Calculated properties

When cubic TiNbVW (F-43m) ((001) plane strained biaxially by +0.75%) is calculated with vdW-DF3-opt2, the volume is 15.8 Å³ per atom.
When rhombohedral TiMoS4 (R3m) is calculated with GFN1-xTB (tight binding) (remark: doubtful: it relaxed to a cell whose proportions differ from the given one's by over 8%), the volume is 17.5 Å³ per atom.